Computed values

Ba₂MnTeO₆ [#225], biaxially strained by -0.75% in the (001) plane; r2SCAN (remark: not the ground state); net magnetic moment μ: 0.50 Bohr magnetons per atom
BaVNiAs₂ [#119]; r2SCAN; net magnetic moment μ: 0.22 Bohr magnetons per atom